| Crystal | Space group | Functional | Average electron effective mass [m₀] |
|---|---|---|---|
| PbH₂GeO₄ | I4̄2d | DFT (r2SCAN) | 1.98 |
| Ca2ZrSnO6 | Amm2 | DFT-PBE | 0.49 |